When NdIrP (I41md) is calculated with r2SCAN, the ρλ along the worst axis is 23.3 ×10⁻¹⁶ Ω m².

When Sr3As (R-3m) is calculated with r²SCAN+rVV10, the ρλ along the worst axis is 132 ×10⁻¹⁶ Ω m² and the spin polarization P of the electric current is -31 %.

When BiCrS2 (P21/m) is calculated with r²SCAN+rVV10, the ρλ along the worst axis is 574 ×10⁻¹⁶ Ω m².

When SrPd4Si4 (I4/m) is calculated with r2SCAN, the ρλ along the worst axis is 59.6 ×10⁻¹⁶ Ω m².

We ran r2SCAN on CaIn2Ge (P4/mmm) and found that its ρλ along the worst axis is 10.4 ×10⁻¹⁶ Ω m².

We ran r2SCAN on Fe4Ir3Pd (Pmmm) and found that its ρλ along the worst axis is 29.3 ×10⁻¹⁶ Ω m².

We ran r2SCAN on La3Ag2Sn4 (C2/m) and found that its ρλ along the worst axis is 45.9 ×10⁻¹⁶ Ω m².

When Hf2ZrNi4As4 (Pm) is calculated with r2SCAN, the ρλ along the worst axis is 176 ×10⁻¹⁶ Ω m².

When Mg4Rh3 (I4/mmm) is calculated with r2SCAN, the ρλ along the worst axis is 12.5 ×10⁻¹⁶ Ω m².

We ran r2SCAN on MoPt2Ge2Si (Pmc21) and found that its ρλ along the worst axis is 44.5 ×10⁻¹⁶ Ω m².

We ran r2SCAN on BaCoAm2S5 (I4/mcm) and found that its ρλ along the worst axis is 126 ×10⁻¹⁶ Ω m² and its spin polarization P of the electric current is 100 %.

When Sn4SbTeSe2 (P2/m) is calculated with r²SCAN+rVV10, the ρλ along the worst axis is 22.6 ×10⁻¹⁶ Ω m².

We ran r2SCAN on Y4Pd3Sn (Pmm2) and found that its ρλ along the worst axis is 52.1 ×10⁻¹⁶ Ω m².

When YSc4Rh5 (P4/mmm) is calculated with r2SCAN, the ρλ along the worst axis is 19.0 ×10⁻¹⁶ Ω m².

We ran r2SCAN on Ba2Ga4SnGe3 (P-4m2) and found that its ρλ along the worst axis is 112 ×10⁻¹⁶ Ω m².

When Zr4In2N (I41/amd) is calculated with r2SCAN, the ρλ along the worst axis is 41.6 ×10⁻¹⁶ Ω m².

When PtSnS3 (Pnma) is calculated with r²SCAN+rVV10, the ρλ along the worst axis is 398 ×10⁻¹⁶ Ω m².

We ran r2SCAN on Eu3Rh (Pnma) and found that its ρλ along the worst axis is 50.1 ×10⁻¹⁶ Ω m² and its spin polarization P of the electric current is -37 %.

We ran r2SCAN on La3IrPt2Zn3 (P-62m) and found that its ρλ along the worst axis is 22.6 ×10⁻¹⁶ Ω m².

When Sc3Rh2In4 (P-6) is calculated with r2SCAN, the ρλ along the worst axis is 50.8 ×10⁻¹⁶ Ω m².

We ran r2SCAN on Ir2MoAl (P4/mmm) and found that its ρλ along the worst axis is 14.5 ×10⁻¹⁶ Ω m².

When LaScNi2 (R-3m) is calculated with r2SCAN, the ρλ along the worst axis is 16.3 ×10⁻¹⁶ Ω m².

When Y2Zn12Al5 (R-3m) is calculated with r2SCAN, the ρλ along the worst axis is 19.3 ×10⁻¹⁶ Ω m².

When NdAuAs2 (Pnma) is calculated with r2SCAN, the ρλ along the worst axis is 268 ×10⁻¹⁶ Ω m².